Calculated properties

| crystal | space group | case | method | remark | result |
|---|---|---|---|---|---|
| 1L-Sb2Te3 in contact with VSe2 | - | - | r2SCAN+rVV10 with HSE06 band edges | this method failed a lab check: a barrier's change between two contacts, against spectra | Schottky barrier height for electrons 0.424 eV; Schottky barrier height for holes 0.310 eV |
| Fm-3m YSb(100)/Fm-3m Co2FeAl(100) | - | - | r2SCAN+rVV10 | - | work of separation (WoS) 2.29 J m-2; smallest cross-interface atomic separation 2.45 angstrom; contact potential difference Φ(YSb) − Φ(Co2FeAl) -0.110 eV |
| SnInPt3 | No. 166 | (01-12) surface plane | DFT-r2SCAN | - | surface energy per unit area 1.12 J m-2 |
| Ir2Hf5Sb | No. 140 | - | DFT-r2SCAN | - | crystal density 14.17 g/cm³; cohesive energy (E_coh) 6.77 eV per atom; D(EF) 0.885 per eV per atom |
| Fd-3m MgAl2O4(110) on Pm-3m SrTiO3(110) | - | - | r2SCAN+rVV10 with HSE06 band edges | - | band offset VBM(MgAl2O4) − VBM(SrTiO3) -0.439 eV; band offset CBM(MgAl2O4) − CBM(SrTiO3) 3.50 eV |
| I-42d CaGeN2(001) with a Pm-3m SrTiO3(100) overlayer | - | - | r2SCAN+rVV10 with HSE06 band edges | - | band offset VBM(SrTiO3) − VBM(CaGeN2) -1.88 eV; band offset CBM(SrTiO3) − CBM(CaGeN2) -2.56 eV |
| F-43m ZnS(110)/F-43m BN(100), coincidence cell 2 | - | - | r2SCAN+rVV10 | - | work of separation (WoS) 1.19 J m-2; smallest cross-interface atomic separation 1.81 angstrom; interface dipole (ID) 0.763 eV |
| 1L-ZrS3 in contact with Au(111) | - | - | r2SCAN+rVV10 | - | unrelaxed interfacial cleavage energy 0.584 J m-2; interlayer distance 2.84 angstrom; WF of the contact 5.21 eV; vacuum level shift on adding the 2D layer -0.418 eV |
| P21/m Ta2Se3(10-1)/F-43m BeTe(110) | - | - | r2SCAN+rVV10 | this method failed a lab check: work of separation | work of separation (WoS) 0.279 J m-2 |
| P63/mmc Ta2GaC(0001)/P42/mnm MgF2(101) | - | - | r2SCAN+rVV10 | this method failed a lab check: work of separation | work of separation (WoS) 1.21 J m-2 |
| Fm-3m HfN(100)/Pm-3m TiTc(110), coincidence cell 2 | - | - | r2SCAN+rVV10 | - | work of separation (WoS) 3.42 J m-2; smallest cross-interface atomic separation 2.32 angstrom; contact potential difference Φ(HfN) − Φ(TiTc) -2.42 eV |
| Fm-3m Pt(111)/Im-3m Ta(100), coincidence cell 2 | - | - | r2SCAN+rVV10 | - | work of separation (WoS) 5.77 J m-2; smallest cross-interface atomic separation 2.56 angstrom; contact potential difference Φ(Pt) − Φ(Ta) 1.97 eV |
| I41/a CaWO4(001) with a Fm-3m KF(100) overlayer | - | - | r2SCAN+rVV10 with HSE06 band edges | - | band offset VBM(KF) − VBM(CaWO4) -1.11 eV; band offset CBM(KF) − CBM(CaWO4) 1.71 eV |
| CrB-type scandium monosilicide | - | partner: GaN(10-10), face: (1 1 1) | r2SCAN+rVV10 | - | adhesion energy per unit area on GaN(10−10) at the r²SCAN+rVV10 level 1.88 J m-2; wetting ratio Wad/2γ with GaN(10−10) (r²SCAN+rVV10) 0.64; excess energy per unit area of the interface with GaN(10−10) (r²SCAN with rVV10 nonlocal correlation) 1.68 J m-2 |
| 1L-Bi2Te2Se/1L-SnS2 | - | - | HSE06 with r2SCAN's spin-orbit shift | - | calculated band gap Eg of SnS2 2.46 eV |
| I-42d CuAlSe2(110) with a F-43m ZnS(110) overlayer | - | - | r2SCAN+rVV10 with HSE06 band edges | - | band offset VBM(ZnS) − VBM(CuAlSe2) -1.03 eV; band offset CBM(ZnS) − CBM(CuAlSe2) 0.0686 eV |